Simulation summary

| formula | space group | case | functional | theoretical lowest direct bandgap [eV] |
|---|---|---|---|---|
| Cd$_2$PI | P3m1, no. 156 | (0001) biaxial strain, ε = -0.8% | HSE06 | 0.697 |